Crystal	Theory	Result
cubic carbon(111) on a copper gallium oxide (01-12) substrate	r²SCAN+rVV10 with HSE06 band edges	barrier height for electrons going from CuGaO2 to C 3.08 eV
platinum diarsenide (100) on a cubic germanium telluride (100) substrate	r²SCAN+rVV10 with HSE06 band edges	barrier height for electrons going from GeTe to PtAs2 -0.363 eV
indium germanate (010) on a cubic carbon(111) substrate	r²SCAN+rVV10 with HSE06 band edges	barrier height for electrons going from C to In2Ge2O7 -3.55 eV
platinum diarsenide (100) on a lead sulfide (100) substrate	r²SCAN+rVV10 with HSE06 band edges	barrier height for electrons going from PbS to PtAs2 0.241 eV